Calculated properties

Cu3CaBa2O6 [P4/mmm] was studied in r2SCAN, where its cell volume per atom equals 14.8 Å³ per atom.
Fe5Mn2Ta [I4/mmm] was studied in r2SCAN, where its cell volume per atom equals 13.0 Å³ per atom.